Formula & Space group & Theory & Calculated band gap [eV] \\
\hline
Pt$_6$Ge$_2$Si & P-6 & AM05 & 0.0 \\
Zn$_5$S$_3$SeTe & R3m & PBEsol & 0.2 \\